First-principles data

## trigonal SrMg5P4 (P-3m1, no. 164)
vdW-DF results
calculated smallest direct gap: 1.870 eV

## Be2Si2PAs3 (C2)
HSE results
calculated smallest direct gap: 1.657 eV
hole mass (harmonic mean over directions): 0.249 m_e

## Sc2InAlN4 (P2/m), +3.6% uniaxial strain along [100]
DD-RSH-CAM results
calculated smallest direct gap: 2.944 eV

## orthorhombic BaYAgSSe2 (Cmcm, no. 63)
r²SCAN results
calculated smallest direct gap: 2.103 eV

## CaIrO3-type MgSiO3, under uniaxial strain of +1% in the [010] direction
HSE results
calculated smallest direct gap: 6.946 eV
measured: unstrained MgSiO3 (enstatite, Pbca): band gap 8.8 eV (300 K, normal-incidence specular reflectance)

## triclinic Al2AsPSe6Te2 (P1, no. 1), using the Ga2AsPSe6Te2 cell parameters
HSE results
calculated smallest direct gap: 1.349 eV

## AlB2N3 (Imm2), -1.5% uniaxial strain along [010], other dimensions held
optPBE-vdW results
calculated smallest direct gap: 3.607 eV

## trigonal B3PAsSb (P3m1, no. 156), biaxially strained by -0.75% in the (0001) plane
HSE results
calculated smallest direct gap: 2.445 eV
energy relative to the unstrained cell: 1.870 meV/atom
mean in-plane stress, positive in tension: -2.745 GPa